Sc3InHfN5 (space group R3m); DFT-r2SCAN; ρ 7.10 g/cm³; ΔE vs. competing phases 84 meV atom⁻¹; crystal binding energy relative to isolated atoms 6.17 eV atom⁻¹; N(E_F) 0.09 per eV per atom
MnGa15As15Se (space group Cm); DFT-r2SCAN; ρ 5.21 g/cm³; ΔE vs. competing phases 36 meV atom⁻¹; crystal binding energy relative to isolated atoms 3.30 eV atom⁻¹
LiNiIn2 (space group Fm-3m); r²SCAN+rVV10; ρ 7.75 g/cm³; ΔE vs. competing phases 15 meV atom⁻¹; crystal binding energy relative to isolated atoms 3.23 eV atom⁻¹; N(E_F) 0.24 per eV per atom
TaAu2 (space group Immm); DFT-r2SCAN; ρ 18.57 g/cm³; crystal binding energy relative to isolated atoms 4.99 eV atom⁻¹; N(E_F) 0.33 per eV per atom
Y3AlO6 (space group Cmc21); DFT-r2SCAN; ρ 4.96 g/cm³; ΔE vs. competing phases 16 meV atom⁻¹; crystal binding energy relative to isolated atoms 7.03 eV atom⁻¹
LiMg4S4Cl (space group I4/mmm); r²SCAN+rVV10; ρ 2.58 g/cm³; ΔE vs. competing phases 19 meV atom⁻¹; crystal binding energy relative to isolated atoms 4.01 eV atom⁻¹
CsCuMgAl4Ge4S12 (space group I-4); r²SCAN+rVV10; ρ 3.17 g/cm³; crystal binding energy relative to isolated atoms 4.20 eV atom⁻¹
Bi3S4 (space group R-3m); r²SCAN+rVV10; ρ 6.84 g/cm³; ΔE vs. competing phases 113 meV atom⁻¹; crystal binding energy relative to isolated atoms 3.17 eV atom⁻¹; N(E_F) 0.32 per eV per atom